Computed values

[r2SCAN on r2SCAN+rVV10 geometries] HfO2 (amorphous, 6.7 surface F per nm²), Ru atom (bonded to 10 C) of intact adsorbed Ru(EtCp)2, at a coverage of 0.84/nm² (remark: one small patch, and a learned potential made the glass; the surface is metastable, as it has a lower form): Ru Bader charge (ground state) = 0.59 e, Ru Bader charge (core-hole state, incl. hole charge) = 0.36 e, change in adsorbate Bader electron population from the ground state to the core-hole state (overestimates electron transfer) = 0.09
[r2SCAN on r2SCAN+rVV10 geometries] bare (0001)-oriented ruthenium surface, Ru atom (bonded to 5 O, and to 2 Ru of the surface) of intact adsorbed Ru(acac)3, at a coverage of 0.63/nm² (remark: partly dissociated, with a bond stretched by over 18%): Ru Bader charge (ground state) = 1.12 e, Ru Bader charge (core-hole state, incl. hole charge) = 0.80 e, change in adsorbate Bader electron population from the ground state to the core-hole state (overestimates electron transfer) = 1.08
[r²SCAN] additional ruthenium atom in the amorphous CaMgSi2O6 matrix, in the 0 charge state, mean over the most stable site of each cell (remark: a learned potential made the glass): atoms-in-molecules (AIM) charge on Ru = 0.23 e, spin moment of the whole cell (N↑ − N↓) = 1 Bohr magnetons